DFT results

Formula & System & Method & Remark & Result \\
\hline
the reaction MoCl4* + Si* → MoCl3* + SiCl* on Mo/Si-terminated tetragonal MoSi2(110) & - & rev-vdW-DF2 & - & Mo-Cl distance in the transition state (breaking bond) 3.58 Å; Cl-Si distance in the transition state (forming bond) 2.50 Å; magnitude of the transition state's imaginary frequency (rigid slab) 90 cm-1; net Bader charge on the adsorbate in the transition state -1.08 e; zero-point correction to the forward barrier -0.03 eV \\
reaction Mo((CH3)3CN)2Cl2* + B* → Mo((CH3)3CN)2Cl* + BCl* on Mo(110) precovered with 24.0 B per nm² & 1.75 nm² cell & rev-vdW-DF2 & the barrier may be far too high, as the path may not begin at the reactant's lowest pose; the search may have missed a lower arrangement of the layer & Mo-Cl distance in the transition state (breaking bond) 2.70 Å; Cl-B distance in the transition state (forming bond) 2.27 Å; magnitude of the transition state's imaginary frequency (rigid slab) 163 cm-1; net Bader charge on the adsorbate in the transition state 0.01 e; zero-point correction to the forward barrier -0.13 eV \\